First-principles data

Crystal; Symmetry; Method; Birefringence; Refractive index
ordered Sn0.25Ge0.75Se; R3; B3LYP, of the electrons alone, at long wavelengths; 0.086; 2.951